r²SCAN on HSE06 geometries run on 4H-carborundum, substitutional calcium impurity at the silicon site, 4H polytype, charge +1, spin 3/2, on the quasi-cubic site of Si, about Cs symmetry, nucleus: C with 4 Si at 1.86 to 1.90 Å, 5.54 Å from the atom with the most spin, mean of 2 alike (remark: a state with opposed spins is lower; the ground state is unsure; in a test radical the isotropic part was over 25% off the all-electron value) finished: A_iso(¹³C) = 4.60 MHz, ¹³C anisotropic hyperfine parameter b (A∥ = a + 2b) = 2.51 MHz